MnAgAu₄Al₂ in R3̄m, #166 | r2SCAN | C11: 182 GPa | C12: 117 GPa | C13: 96.5 GPa | C33: 194 GPa | C44: 18.2 GPa | C14: -20.7 GPa
X2-Lu₂SiO₅ in C2/c, #15 | r2SCAN | C11: 245 GPa | C12: 74.9 GPa | C13: 89.0 GPa | C22: 215 GPa | C23: 28.5 GPa | C33: 179 GPa